First-principles data

amorphous InGaZnO4 with a low mass density of 5.53 g cm⁻³, O atom (bonded to 1 In, 1 Ga and 1 Zn; 2.84 Å from the defect) at an O vacancy (charge 0; the missing O was bonded to 3 In and 1 Ga; nearest metals In at 1.5 Å, Ga at 1.8 Å, In at 2.6 Å, In at 2.7 Å and Ga at 3.2 Å) | r2SCAN (remark: such values missed their lab check; a learned potential made the glass; includes a lasting rearrangement of the glass) | oxygen-17 quadrupolar coupling C_Q: 4.91 MHz | asymmetry parameter of the nuclear quadrupole interaction: 0.62